Formula; Symmetry; System; Method; Remark; Result
amorphous Al2O3 surface with an OH density of 7.2 nm⁻²; -; "reaction AlMe3 → AlMe2* + Me* (AlMe3 = trimethylaluminium) at a full inhibitor layer of acetic acid (bound by AcOH + OH* → C2H3O2* + H2O; 5.4 per nm²), less one molecule per cell,, simulation cell cross-section 1.11 nm²"; rev-vdW-DF2//r2SCAN+rVV10; "not checked against measurements; from a constrained structure, not a true saddle; one patch of a glass that a learned potential made; the reference layer relaxed to a lower form; the slab has a lower form"; "energy of the transition state with respect to the separated reactants 1.04 eV; activation barrier from the adsorbed state 2.29 eV; transition-state energy difference between the inhibited and uninhibited surfaces (inhibited − uninhibited, each at its best site) 2.07 eV"
low-density amorphous structure of InGaZnO4 at 5.24 grams per cubic centimetre; -; "Zn atom (bonded to 5 O; 3.04 Å from the defect) at interstitial H (charge +1; as a hydroxyl; nearest metals Ga at 2.4 Å, Zn at 2.5 Å, In at 2.9 Å, Zn at 2.9 Å and Zn at 3.0 Å)"; HSE06 on r2SCAN geometries; "such values missed their lab check; a learned potential made the glass; includes a lasting rearrangement of the glass"; ⁶⁷Zn quadrupole coupling C_Q (eQV_zz/h) -20.9 MHz
orthorhombic Ta3N5; Cmcm; Fe substituting for Ta (Fe_Ta), site 4c, CN = 6 (N), d_mean = 2.08 Å, Δμ(Fe) = 0 eV, Δμ(Ta) = -1.68 eV vs. elemental references; r2SCAN with HSE06 band edges; not checked against measurements; "defect formation energy at the valence band maximum (q = +4) 0.00 eV; defect formation energy at the valence band maximum (q = +3) 1.82 eV; defect formation energy at the valence band maximum (q = +2) 2.39 eV; defect formation energy at the valence band maximum (q = 0) 4.61 eV; defect formation energy at the valence band maximum (q = -1) 5.25 eV; defect formation energy at the valence band maximum (q = -2) 6.19 eV"
uncovered Cu(100) surface; -; etch step HCl(g) → Cl (on 4 Cu) + H (on 2 Cu) (HCl breaking its H-Cl bond), 1.01 nm^2 surface supercell; rev-vdW-DF2//r2SCAN+rVV10; "not checked against measurements; a lower path may exist"; "activation energy from the adsorbed state 0.09 eV; ETS − E_separated reactants -0.11 eV; activation energy of the reverse reaction 1.25 eV; overall barrier height, max(Ej − Ei) for state j after state i 0.09 eV"
clean Si(100)-p(2×2) with buckled dimers; -; "F atom (bonded to C; one of 6 alike) of intact adsorbed hexafluorobutadiene, surface concentration Γ = 0.85 nm⁻²"; HSE06 ΔSCF on r2SCAN+rVV10 geometries; not checked against measurements; F 1s core-level shift relative to F bonded to C in gas-phase C4F6 (heavy-atom neighbor at 1.31 Å) -3.79 eV
Ge; -; Ta at an interstitial site (Ta_i), in the lowest-lying minimum on its diffusion path; HSE06; the same calculation in r2SCAN missed its lab check; "relaxation volume in charge state +1 with the Fermi level at the valence band maximum 14.2 Å³; defect relaxation volume in charge state +1 at EF = E_CBM 22.3 Å³"
GaN; -; Cr substituting for Ga (Cr_Ga), defect density 1e20 cm-3, +1 charge state, 2 unpaired spins, electron-phonon scattering not included; r2SCAN + T-matrix and Boltzmann transport; "this method missed its lab check on dopants that give free carriers; leaves out scattering by the defect's spin or reorientation; the change in the bonds probably reaches beyond the atoms calculated"; "avg. phonon-defect scattering rate (ΔM only, f = 1 THz) 0.0029 ns⁻¹; avg. phonon-defect scattering rate (ΔM only, f = 1.5 THz) 0.015 ns⁻¹; avg. phonon-defect scattering rate (ΔM only, f = 2 THz) 0.049 ns⁻¹; avg. phonon-defect scattering rate (ΔM only, f = 3 THz) 0.28 ns⁻¹; avg. phonon-defect scattering rate (ΔM only, f = 4 THz) 1.3 ns⁻¹; avg. phonon-defect scattering rate (ΔM only, f = 6 THz) 9.9 ns⁻¹"
the reaction cyclo[C(CH2CH3)CH2CH2CH2CH2]* → cyclo[C(CH2CH3)CH2CH2CH2CH]* + H* on Al/Ir-terminated IrAl(110); -; -; harmonic transition-state theory on optB88-vdW//rev-vdW-DF2; the same calculation in rev-vdW-DF2 missed its lab check on barriers; "log10 of the forward rate constant in s⁻¹ at 200 °C 7.6; log10 of the forward rate constant in s⁻¹ at 300 °C 8.6; log10 of the forward rate constant in s⁻¹ at 400 °C 9.3; log10 kb (s⁻¹ per site, unit coverages) at 300 °C 1.0"
single gas-phase pair of neutral C and La atoms; -; lowest-energy state found, zero impact parameter, as a function of c.m. collision energy; scalar-relativistic PBE0; not checked against measurements; "r_min(E = 1000 eV) 0.4385 Å; r_min(E = 3000 eV) 0.2799 Å"
one ruthenium atom incorporated on the silicon sublattice of CoSi at 3.0 Å below the Co/Si-terminated (100) face; -; -; RPBE on rescaled rev-vdW-DF2 geometries; the same calculation in rev-vdW-DF2 missed its lab check on pure metals; segregation energy relative to the equivalent site 4.4 Å below the surface (negative if this site is favored) -0.08 eV
S_Al at the Σ11 (113)[1-10] symmetric tilt boundary in L1_2-ordered Al3Sc; -; on an Al site in the boundary plane, one solute per 1.11 nm²; r2SCAN; not checked against measurements; segregation energy relative to a substitutional site in bulk Al3Sc (negative = favorable segregation) -0.56 eV
Al on Ti's site in a stack of amorphous HfO2 and amorphous SiO2 between TiN(001) electrodes with 1.7 more O per nm²; -; in the electrode's outer plane at interface 1 (with the amorphous HfO2), at a site bonded to 5 N + 1 O, 8.6×10¹³ per cm²; HSE06; "one site in one model; only its sign was checked against measurements"; shift of the metal/oxide barrier for electrons (positive toward higher effective work function) -0.05 eV